Calculated properties

* Pt2HfGe2 (space group I4/mmm, No. 139): MN12-SX density of states N(E) averaged over approximately EF ± 0.2 eV 0.334 states/eV per atom
* InPO (space group C2/m, No. 12): evGW0@r2SCAN computed smallest direct gap 2.199 eV
* CoPt2Ni3Si6 (space group P4mm, No. 99), uniaxial strain ε = -1% along [110]: DFT-PBEsol reflectivity at 589 nm 50.57 %, 589 nm refractive index 3.518, extinction coefficient k at 589 nm 2.838, 193 nm refractive index 1.885, extinction coefficient k at 193 nm 2.529
* Ge2TeSe6 (space group C2/m), +1.6% biaxial strain in the (010) plane, other dimensions held: rev-vdW-DF2 density of states N(E) averaged over approximately EF ± 0.2 eV 0.225 states/eV per atom, total energy per atom referenced to zero strain 2.538 meV per atom, mean in-plane stress (negative in compression) 1.089 GPa
* MoNi7 (space group P-6m2, No. 187): HSE12s computed energy band gap 0.0 eV
* W2Mo2CrN5 (space group P-6m2, No. 187), 18% unlike-species pairs, P3m1 ordering: PBEsol+DMFT computed energy band gap 0.0 eV
* ordered Ge0.5Si0.5O2 (space group P-421m, No. 113): DFT-PBEsol V/N 9 Å3/atom
* fergusonite YNbO4 (space group C2/c), -2.25% biaxial strain in the (010) plane: DFT-HSE06 longest Nb–neighbour distance in the first coordination sphere 1.904 Å, lattice strain Δd/d0 of the (010) planes 1.730 %
* C8H4Cr2O8P2 (space group Cmce, No. 64): DFT-HSE06 (remark: doubtful) harmonic mean of the directional hole effective masses 5.229 mₑ
* Pb2Y2ZnW2O12 (space group R-3, No. 148), +1% (0001) biaxial strain, out-of-plane dimension fixed: DFT-HSE06 computed energy band gap 3.8 eV
* V2CrCu (space group P4/mmm): DFT-r2SCAN V/N 12 Å3/atom
* ordered Ga0.6Al0.4P0.2Sb0.8 (space group R3m, No. 160): MACE-MPA-0 (machine-learned potential) polycrystalline shear modulus in the Voigt-Reuss-Hill approximation 26.68 GPa, modulus of elasticity (Hill average) 68.79 GPa, C11 94.52 GPa, C12 36.96 GPa, C13 30.19 GPa, C33 106.0 GPa